Calculated properties

- monoclinic ZrO₂, Pt-for-Zr substitution (Pt_Zr), charge -1, spin 1/2, about C1 symmetry, nucleus: O with 1 Pt at 1.99 Å and 2 Zr at 2.06 to 2.09 Å, 1.99 Å from the atom with the most spin: HSE06 (remark: this charge is never the stable one) atomic p spin population ρ_p (PAW sphere) 0.006 electrons
- HfO₂ (space group #29), Si–O complex (Si_Hf–Oᵢ), charge -1, spin 1/2, about C1 symmetry, nucleus: O with 1 O at 1.98 Å and 3 Hf at 2.03 to 2.19 Å, 1.98 Å from the atom with the most spin: HSE06 (remark: this charge is never the stable one; the electron may be partly the host's own) atomic p spin population ρ_p (PAW sphere) 0.399 electrons